Calculated properties

Ca2TiSnO6 (space group P4/mmm) was studied in PBE, where its computed lowest direct band-gap energy E_dir equals 2.482 eV.

Ge2CO6 (space group C222) was studied in mBJ (remark: doubtful), where its harmonic mean of the directional hole effective masses equals 4.463 m₀.

Within r²SCAN+rVV10, MgNiO2 (space group C2/m) (remark: not the ground state) is found to have a CBM effective mass of 1.43 m₀.

HfZrTi2O8 (space group P2) was studied in r2SCAN, where its min. Zr–1NN distance equals 2.039 Å and its longest Zr–X distance (X = first-shell neighbor) equals 2.164 Å.

TiC3O8 (space group C2) was studied in r2SCAN, where its mean atomic volume equals 8.9 Å³ per atom.

Within PBE+U, Mg3LaMn4O12 (space group Im-3) is found to have an enthalpy of formation of -2.48 eV atom⁻¹.

SnWO5 (space group Cm) (+0.75% biaxial strain in the (001) plane) was studied in r2SCAN (remark: doubtful), where its harmonic mean of the directional hole effective masses equals 5.600 m₀.

Within HSE06, Ba2SnTiO6 (space group P4/mmm) (P = 8 GPa) is found to have a computed band gap Eg of 3.26 eV.

Zr2NbCN2 (space group Imm2) was studied in LAK, where its mean atomic volume equals 12.2 Å³ per atom.

Within PBE, NiCrO3 (space group R3) is found to have a net magnetization of 0.20 Bohr magnetons per atom.

Fe2CoPd (space group P4/mmm) was studied in PBEsol, where its net magnetization equals 1.93 Bohr magnetons per atom.

Within rev-vdW-DF2, h-BN (under biaxial strain of +1% in the (0001) plane, other dimensions fixed) is found to have a computed band gap Eg of 3.40 eV. Experimentally, unstrained BN (hexagonal, P63/mmc) has a band gap of 6.4 eV (approximate).